Simulation summary

r²SCAN gives the calcium boride Ca7B2 (P-3m1) (remark: the magnetic order is undecided) a maximum local moment m_max of 0.10 μ_B and a saturation magnetization of 0.01 T.